interstitial H in amorphous In-Mg oxide (In:Mg = 5:1) was studied in DD-PBE0 (remark: a learned potential made the glass; leaves out levels buried in the valence band), where its standard deviation over sites of the occupied Kohn-Sham level of H, charge -1 equals 0.21 eV. Within r2SCAN meta-GGA, the oxygen-tin pair (O_C–Sn_C) in carbon (C) (space group Fd-3m) (lowest-energy configuration for each charge state) is found to have an ε(0/-1) − E_v of 2.80 eV, a pressure coefficient of the energy separation from the VBM up to the (0/-1) level of 9 meV/GPa and a pressure coefficient of E_C − ε(0/-1) of -4 meV/GPa.